## Cmc21 SrBi2Ta2O9(100) on Fm-3m NaH(100)
r2SCAN+rVV10 with HSE06 band edges results
valence offset (film less substrate): -0.81 eV
conduction offset (film less substrate): -1.97 eV

## Ga3Be electrode on a-HfO2
r2SCAN with HSE06 band edges results
remark: a learned potential made the glass; doubtful
hole barrier: 4.196 eV

## monoclinic ZnWO4(010)/tetragonal ZnCN2(110) heterointerface
r2SCAN+rVV10 with HSE06 band edges results
valence offset (film less substrate): -1.44 eV
conduction offset (film less substrate): -2.02 eV

## a-Ta0.7Ga0.3O2.2 deposited on GaN
r2SCAN with hybrid band edges results
remark: a learned potential made the glass; this method failed a lab check: barrier for electrons
electron barrier: 1.529 eV

## R3c BaB2O4(11-20) on P-3m1 SrZn2As2(0001)
r2SCAN+rVV10 with HSE06 band edges results
valence offset (film less substrate): -3.53 eV
conduction offset (film less substrate): 2.11 eV

## perovskite YScO3(100) covered by fluorite-type NiSi2(110)
r2SCAN+rVV10 with HSE06 band edges results
remark: this method failed a lab check: a barrier's change between two metals on one substrate
electron barrier: 2.11 eV
hole barrier: 4.19 eV

## film of NiP3 on Ge(100)
r²SCAN results
interface energy: 0.68 J/m²

## tetragonal Sn(110)/hexagonal Nb2GaC(0001) interface
r2SCAN+rVV10 results
work of separation: 3.23 J/m²
shortest distance across: 2.87 Å
contact potential: -0.26 eV

## hexagonal Dy(10-10)/cubic GaAs(100) interface
r2SCAN+rVV10 results
shortest distance across: 2.78 Å

## I4/mmm KrF2(101) on R-3m Ba3As2O8(01-12)
r2SCAN+rVV10 with HSE06 band edges results
valence offset (film less substrate): -1.45 eV
conduction offset (film less substrate): -3.07 eV

## tetragonal ZnGa2Se4(100)/rhombohedral La4Ti3O12(10-14) heterointerface
r2SCAN+rVV10 with HSE06 band edges results
valence offset (film less substrate): 1.72 eV
conduction offset (film less substrate): -0.35 eV

## tetragonal BaO2(001) covered by cubic YSe(100)
r2SCAN+rVV10 with HSE06 band edges results
remark: this method failed a lab check: a barrier's change between two metals on one substrate
electron barrier: 2.29 eV
hole barrier: 1.57 eV

## PbHf0.5Sn0.5O3/Sr0.5Pb0.5ZrO3 on PbHf0.5Sn0.5O3(001)
a dielectric-dependent hybrid with spin–orbit coupling results
hole barrier from the first layer into the second: -0.274 eV
calculated first layer's gap: 3.609 eV
calculated second layer's gap: 4.250 eV

## cubic Ir(100)/chalcopyrite CaGeN2(001) interface
r2SCAN+rVV10 results
remark: this method failed a lab check: work of separation
work of separation: 3.34 J/m²

## Al0.125In0.875As/MgTe0.5S0.5 heterojunction grown on MgTe0.5S0.5(110)
HSE06 with spin–orbit coupling results
hole barrier from the first layer into the second: 0.947 eV
calculated first layer's gap: 0.536 eV
calculated second layer's gap: 2.857 eV

## Pm-3m AuZn(110) on P63mc BeO(11-20)
r2SCAN+rVV10 with HSE06 band edges results
remark: this method failed a lab check: a barrier's change between two metals on one substrate
electron barrier: 5.30 eV
hole barrier: 4.29 eV